First-principles data

[DFT-r2SCAN] AlHf2Pd2 [P4/mbm]: plasma frequency = 3.97 eV, rms Fermi velocity = 4.57 ×10⁵ m/s, resistivity times mean free path = 15.4 ×10⁻¹⁶ Ω m², lowest plasma frequency = 2.64 eV, highest plasma frequency = 5.79 eV, resistivity times mean free path along best axis = 7.89 ×10⁻¹⁶ Ω m²
[DFT-r2SCAN] As2NiSr [Cmcm]: plasma frequency = 3.77 eV, rms Fermi velocity = 5.71 ×10⁵ m/s, resistivity times mean free path = 21.3 ×10⁻¹⁶ Ω m², lowest plasma frequency = 2.28 eV, highest plasma frequency = 4.69 eV, resistivity times mean free path along best axis = 15.2 ×10⁻¹⁶ Ω m²
[DFT-r2SCAN] Zr2TiAuN [P4/mmm]: plasma frequency = 3.02 eV, rms Fermi velocity = 3.62 ×10⁵ m/s, resistivity times mean free path = 22.4 ×10⁻¹⁶ Ω m², lowest plasma frequency = 2.84 eV, highest plasma frequency = 3.10 eV, resistivity times mean free path along best axis = 21.6 ×10⁻¹⁶ Ω m²
[DFT-r2SCAN] Al4CuRu3 [Pmmm]: plasma frequency = 4.86 eV, rms Fermi velocity = 7.47 ×10⁵ m/s, resistivity times mean free path = 16.0 ×10⁻¹⁶ Ω m², lowest plasma frequency = 4.16 eV, highest plasma frequency = 5.28 eV, resistivity times mean free path along best axis = 13.5 ×10⁻¹⁶ Ω m²
[DFT-r2SCAN] Hf2IrPd [Cmcm]: plasma frequency = 3.75 eV, rms Fermi velocity = 4.28 ×10⁵ m/s, resistivity times mean free path = 16.7 ×10⁻¹⁶ Ω m², lowest plasma frequency = 2.19 eV, highest plasma frequency = 4.99 eV, resistivity times mean free path along best axis = 9.90 ×10⁻¹⁶ Ω m²
[DFT-r2SCAN] CaYNi8C2 [P6/mmm]: plasma frequency = 3.07 eV, rms Fermi velocity = 2.24 ×10⁵ m/s, resistivity times mean free path = 13.3 ×10⁻¹⁶ Ω m², lowest plasma frequency = 2.60 eV, highest plasma frequency = 3.85 eV, resistivity times mean free path along best axis = 8.80 ×10⁻¹⁶ Ω m²
[DFT-r2SCAN] PtYZn [Cmcm]: plasma frequency = 4.98 eV, rms Fermi velocity = 6.25 ×10⁵ m/s, resistivity times mean free path = 13.8 ×10⁻¹⁶ Ω m², lowest plasma frequency = 3.85 eV, highest plasma frequency = 6.14 eV, resistivity times mean free path along best axis = 10.7 ×10⁻¹⁶ Ω m²
[DFT-r2SCAN] Mo5Ta4Zr [P4/mmm]: plasma frequency = 6.69 eV, rms Fermi velocity = 5.82 ×10⁵ m/s, resistivity times mean free path = 7.24 ×10⁻¹⁶ Ω m², lowest plasma frequency = 5.38 eV, highest plasma frequency = 7.25 eV, resistivity times mean free path along best axis = 6.13 ×10⁻¹⁶ Ω m²
[DFT-r2SCAN] CoNi2Sn4 [R-3m]: plasma frequency = 3.70 eV, rms Fermi velocity = 4.84 ×10⁵ m/s, resistivity times mean free path = 19.4 ×10⁻¹⁶ Ω m², lowest plasma frequency = 2.10 eV, highest plasma frequency = 4.29 eV, resistivity times mean free path along best axis = 14.9 ×10⁻¹⁶ Ω m²
[DFT-r2SCAN] Cu4Mg3 [I4/mmm]: plasma frequency = 7.45 eV, rms Fermi velocity = 10.2 ×10⁵ m/s, resistivity times mean free path = 9.38 ×10⁻¹⁶ Ω m², lowest plasma frequency = 7.44 eV, highest plasma frequency = 7.46 eV, resistivity times mean free path along best axis = 9.03 ×10⁻¹⁶ Ω m²
[DFT-r2SCAN] AlAuEr [Pnma]: plasma frequency = 3.65 eV, rms Fermi velocity = 4.54 ×10⁵ m/s, resistivity times mean free path = 18.3 ×10⁻¹⁶ Ω m², lowest plasma frequency = 2.79 eV, highest plasma frequency = 4.66 eV, resistivity times mean free path along best axis = 11.0 ×10⁻¹⁶ Ω m²
[DFT-r2SCAN] AuGeSi [Amm2]: plasma frequency = 4.35 eV, rms Fermi velocity = 9.79 ×10⁵ m/s, resistivity times mean free path = 26.5 ×10⁻¹⁶ Ω m², lowest plasma frequency = 1.97 eV, highest plasma frequency = 6.14 eV, resistivity times mean free path along best axis = 14.3 ×10⁻¹⁶ Ω m²
[DFT-r2SCAN] AlAu2Zr3 [Fd-3m]: plasma frequency = 1.84 eV, rms Fermi velocity = 1.96 ×10⁵ m/s, resistivity times mean free path = 30.5 ×10⁻¹⁶ Ω m²
[r2SCAN+rVV10] BaSrSb [F-43m]: plasma frequency = 2.76 eV, rms Fermi velocity = 4.92 ×10⁵ m/s, resistivity times mean free path = 32.0 ×10⁻¹⁶ Ω m²
[DFT-r2SCAN] PPdSm [P63/mmc]: plasma frequency = 2.81 eV, rms Fermi velocity = 4.43 ×10⁵ m/s, resistivity times mean free path = 32.6 ×10⁻¹⁶ Ω m², lowest plasma frequency = 1.70 eV, highest plasma frequency = 3.22 eV, resistivity times mean free path along best axis = 26.2 ×10⁻¹⁶ Ω m²
[DFT-r2SCAN] MoNbS3 [P21/m]: plasma frequency = 2.73 eV, rms Fermi velocity = 4.22 ×10⁵ m/s, resistivity times mean free path = 30.1 ×10⁻¹⁶ Ω m², lowest plasma frequency = 0.80 eV, highest plasma frequency = 4.37 eV, resistivity times mean free path along best axis = 12.0 ×10⁻¹⁶ Ω m²
[r2SCAN+rVV10] Se6Ta2Zr [C2/m]: plasma frequency = 3.62 eV, rms Fermi velocity = 5.03 ×10⁵ m/s, resistivity times mean free path = 19.5 ×10⁻¹⁶ Ω m², lowest plasma frequency = 1.27 eV, highest plasma frequency = 4.56 eV, resistivity times mean free path along best axis = 12.4 ×10⁻¹⁶ Ω m²
[DFT-r2SCAN] GaMo [P4/nmm]: plasma frequency = 4.73 eV, rms Fermi velocity = 5.04 ×10⁵ m/s, resistivity times mean free path = 12.1 ×10⁻¹⁶ Ω m², lowest plasma frequency = 3.34 eV, highest plasma frequency = 5.29 eV, resistivity times mean free path along best axis = 9.60 ×10⁻¹⁶ Ω m²
[DFT-r2SCAN] Al2Ir2Mg [P4/mbm]: plasma frequency = 5.35 eV, rms Fermi velocity = 8.07 ×10⁵ m/s, resistivity times mean free path = 14.3 ×10⁻¹⁶ Ω m², lowest plasma frequency = 4.73 eV, highest plasma frequency = 5.64 eV, resistivity times mean free path along best axis = 13.5 ×10⁻¹⁶ Ω m²
[r2SCAN+rVV10] La6Sb3AsSe2 [C2/m]: plasma frequency = 3.31 eV, rms Fermi velocity = 6.16 ×10⁵ m/s, resistivity times mean free path = 28.7 ×10⁻¹⁶ Ω m², lowest plasma frequency = 3.24 eV, highest plasma frequency = 3.38 eV, resistivity times mean free path along best axis = 28.4 ×10⁻¹⁶ Ω m²
[DFT-r2SCAN] TaMn2Pd9 [P4/mmm]: plasma frequency = 3.63 eV, rms Fermi velocity = 3.82 ×10⁵ m/s, resistivity times mean free path = 16.4 ×10⁻¹⁶ Ω m², lowest plasma frequency = 2.15 eV, highest plasma frequency = 4.18 eV, resistivity times mean free path along best axis = 13.0 ×10⁻¹⁶ Ω m²
[DFT-r2SCAN] BaCa2SrZn [P4/mmm]: plasma frequency = 2.47 eV, rms Fermi velocity = 3.37 ×10⁵ m/s, resistivity times mean free path = 29.7 ×10⁻¹⁶ Ω m², lowest plasma frequency = 2.38 eV, highest plasma frequency = 2.51 eV, resistivity times mean free path along best axis = 29.1 ×10⁻¹⁶ Ω m²
[DFT-r2SCAN] Co3Hf4Ni [R-3m]: plasma frequency = 3.74 eV, rms Fermi velocity = 3.80 ×10⁵ m/s, resistivity times mean free path = 14.4 ×10⁻¹⁶ Ω m², lowest plasma frequency = 3.70 eV, highest plasma frequency = 3.76 eV, resistivity times mean free path along best axis = 14.2 ×10⁻¹⁶ Ω m²
[DFT-r2SCAN] Pd2Y3 [R-3]: plasma frequency = 1.88 eV, rms Fermi velocity = 1.81 ×10⁵ m/s, resistivity times mean free path = 27.4 ×10⁻¹⁶ Ω m², lowest plasma frequency = 1.76 eV, highest plasma frequency = 2.09 eV, resistivity times mean free path along best axis = 22.3 ×10⁻¹⁶ Ω m²